DFT results

We ran r²SCAN+rVV10 on a single Pb adatom on Ni(111) (remark: this method missed its lab check on barriers) and found that its hopping diffusion barrier in the easiest direction is 0.056 eV.
When a P adatom on Hf(0001) is calculated with RPBE (remark: the same calculation in r2SCAN+rVV10 missed its lab check on barriers; the program warned about an electronic state; the slab's magnetism may be an artefact), the hopping diffusion barrier in the easiest direction is 0.182 eV.